When willemite-II silicon nitride (+3.38% [001]/[110] shear strain) is calculated with non-SCC DFTB (tight binding), the energy relative to the unstrained cell is 6.331 meV/atom and the shear stress is 6.314 GPa.